Computed values

Within r²SCAN+D4, Si2H2S3 (P-421c) is found to have a shear modulus of 8 GPa and a Young's modulus of 20 GPa.
Ba3Ta4O12 (P-6m2) was studied in hybrid DFT (HSE06), where its calculated least direct gap equals 1.87 eV and its calculated band gap with spin-orbit coupling equals 1.18 eV.
monoclinic BiCaSe4Y (P2/m) was studied in r²SCAN+rVV10, where its volume equals 28.4 Å³/atom.
Within AFQMC on cohesion (with the RPA's size correction), monoclinic ordered SnTe0.25S0.75 (Pm) is found to have a cohesive energy by AFQMC of 3.591 eV per atom and a share of the cohesive energy that comes from correlation of 56 %.